crystal & symmetry & case & functional & remark & result \\
\hline
amorphous oxide of Ga and Zn in the atomic ratio 5:1 & - & O atom (bonded to 2 Ga and 1 Zn; 3.47 Å from the defect) at interstitial H (charge -1; as a hydroxyl; nearest metals Ga at 2.3 Å, Ga at 2.4 Å, Ga at 2.6 Å, Ga at 2.7 Å and Zn at 3.1 Å) & r2SCAN & such values missed their lab check; a learned potential made the glass; metals trap two of the electrons & ¹⁷O NMR quadrupolar coupling parameter C_Q 6.20 MHz; EFG asymmetry parameter η 0.19 \\
pristine W(110) & - & band of the in-plane vibration of H bonded to three W (the lower in wavenumber of 2 such; one mode per cell) at the reacting site after the step EtSH → SEt* + H* (EtSH dissociates at a bond to H), 1.1 nm² per periodic cell & rev-vdW-DF2 & such values missed their lab check in r2SCAN+rVV10; the product may have lower forms & wave number (harmonic) 689 cm⁻¹ \\
Pca2_1 HfO2:(Al,Y) with 3.12% Al and 3.12% Y on the cation sublattice and 1.56% charge-compensating V_O on the O sublattice & - & zero stress, one Hf30AlYO63 SQS supercell, coherent switching path through the t-phase & r2SCAN & the same calculation in r2SCAN+rVV10 missed its lab check; the tetragonal structure is distorted; real films switch at far lower fields & intrinsic coercive field for forward switching, from the steepest slope of the energy path 18.3 MV/cm; homogeneous-switching coercive field from the path's steepest slope, backward 13.3 MV/cm \\
V_O with added N near the a-HfO2/a-SiO2 interface & - & within non-crystalline HfO2, 2.0 Å from interface no. 1 & TASK & one site in one model; shallow levels aren't counted; the passivant doesn't stay bonded at the defect; the defect moves or rebonds away from this site; a nearby site is lower; a lower state of another sort isn't counted; includes a wider rearrangement of the stack; a more oxidized form may be more stable & equilibrium trap charge state with E_F at E_v of a-HfO2 5 e; stable defect charge for the Fermi level at the bottom of the conduction band of amorphous HfO2 -1 e \\
hexagonal gallium nitride & - & molybdenum-for-gallium substitution (MoGa), charge +1, spin 1, about C3v symmetry, nucleus: Mo with 4 N at 1.97 to 2.02 Å, part of the defect and with the most spin & HSE06 & transition-metal guests' couplings missed their lab check; the orbital term is left out, and may be large & A_iso(⁹⁵Mo) 69.0 MHz; anisotropic ⁹⁵Mo hyperfine constant b (A∥ = a + 2b) -4.31 MHz \\
amorphous In-Zn oxide (In:Zn = 5:1) & - & In atom (bonded to 6 O; 3.09 Å from the defect) at interstitial H (charge -1; as H on metal; nearest metals In at 1.9 Å, In at 1.9 Å, In at 3.1 Å, In at 3.3 Å and Zn at 3.4 Å) & r2SCAN & such values missed their lab check, which had only other elements; a learned potential made the glass; usually not the lowest form at this charge & ¹¹⁵In NMR quadrupolar coupling parameter C_Q -129 MHz; EFG asymmetry parameter η 0.85 \\
GeO2 glass & - & reaction Ge-O + HBr → Ge-Br + H-O of one molecule with one Ge-O bond, one bond chosen as representative, 1.76 Å long, coordination 4 O at the attacked Ge and 2 Ge at the leaving O, angle at that O 116° & rev-vdW-DF2 on r2SCAN+rVV10 geometries & barely checked against measurements; a learned potential made the glass; probably about 0.2 eV too low, to judge by coupled cluster on molecules; the highest of 2 saddles; the attacked bond doesn't fully break & transition state energy E_TS (referenced to the free gas and pristine glass) 0.58 eV; E_act with respect to the molecule's most favorable state next to the bond 0.50 eV \\
zinc- and tungsten-codoped wurtzite AlN, with 12.5% and 4.17% of cation sites occupied, respectively & - & zero stress, single Al40Zn6W2N48 SQS, homogeneous polarization switching via the nonpolar h-BN-like phase & LDA & not checked against measurements & polarisation switching barrier 157.2 meV per formula unit; relative energy of the reversed state (initial state = 0, dopants not redistributed) 3.5 meV per formula unit; spontaneous polarization P_s (half the switched charge along c) 132.4 μC cm⁻² \\
the reaction Si2H6* + Cl* → SiH3SiH2* + HCl* on Ni/Si-terminated NiSi(111) precovered with 6.9 Cl per nm² & - & 1.16 nm² cell & RPBE//rev-vdW-DF2 & the surface itself rearranges; it binds differently on the clean surface & change in transition-state energy from the clean surface, with both energies relative to the gas 1.44 eV \\
Al on In's site with added F near the interface of amorphous HfO2 on amorphous In2O3 & - & 3.0 Å into the amorphous In2O3 from interface 1 & TASK & one site in one model; shallow levels aren't counted; includes a wider rearrangement of the stack & equilibrium trap charge state with E_F at E_v of a-In2O3 1 e; stable defect charge for the Fermi level at the bottom of the conduction band of amorphous In2O3 -1 e \\
monoclinic hafnium oxide & P21/c, No. 14 & vacancy–vacancy complex (VO–VO), O sites: CN = 3 to Hf, d_avg = 2.08 Å, and CN = 3 to Hf, d_avg = 2.08 Å, M = 1 μB (q = +3), 0 μB (q = +2) & r2SCAN & the pair isn't bound at some charges; such energies were too low in their lab check & vertical luminescence energy for conduction-band electron capture, initial defect charge +3 1.08 eV; vertical photoionisation energy for electron release from charge state +2 2.88 eV \\
Nb4N3 & I4/mmm, No. 139 & molybdenum diffusion by exchange with a vacancy, on the Nb sublattice, in a pair with one Nb vacancy & optB86b-vdW on r2SCAN geometries & not checked against measurements; activation energies built on it missed their lab check & migration energy in the (001) plane 3.45 eV; upper limit on the migration energy for diffusion in all three dimensions 4.49 eV; highest saddle-point energy for solute jumps, relative to the most stable solute–vacancy pair 3.14 eV \\
indium interstitial near the heterointerface of an amorphous HfO2 film on amorphous In3GaZn2O8 & - & 0.5 Å deep in a-HfO2 from interface 1, 5 O bonded in charge state +3, 5 O + 1 Zn bonded in charge state +1 & TASK & one site in one model; includes a wider rearrangement of the stack; the defect moves or rebonds away from this site; not converged with the cell's size; the same calculation in HSE06 missed its lab check & Fermi level above the amorphous In3GaZn2O8 VBM at which charge states +3 and +1 have equal formation energy 1.64 eV \\
fluorinated monoclinic ZrO2(-111) surface at a F coverage of 18.0 nm⁻² & - & reaction Zr(CF3COO)* + F* + CF3COOH(g) → Zr(CF3COO)2* + HF(g) at a top Zr atom (originally bonded to 6 F; already out on the surface, 6.4 Å from its lattice site), 1.33 nm² cell of a rebuilt version of the surface & ωB97M-V//r2SCAN+rVV10 & not checked against measurements; a state may be metastable; the surface has many rebuilt forms, and lower ones may exist; the surface is metastable, as it has a lower form & reaction energy for uptake of the ligand -0.45 eV \\
ordered GeSe0.75S0.25 & P-1, No. 2 & bromine-for-selenium substitution (BrSe), ordered compound, not a random alloy, Wyckoff site 2i, 3 × Ge at d_avg = 2.56 Å & r2SCAN+rVV10 & - & Bader charge on Br for defect charge state q = +1 -0.51 e; Bader charge on Br for defect charge state q = -1 -0.58 e \\
pristine Ru(0001) & - & band of the wag of H bonded to Ru and Si (mixed with the symmetric Ru-Si stretch of SiH bonded to three Ru; the lower in wavenumber of 2 such; one mode per cell) at the reacting site before the step Cl* + SiH3* → SiH3Cl (earlier: SiH3Cl dissociates at its bond to Cl), 1.0 nm² per periodic cell & PBEsol & such values missed their lab check in r2SCAN+rVV10 & wave number (harmonic) 349 cm⁻¹ \\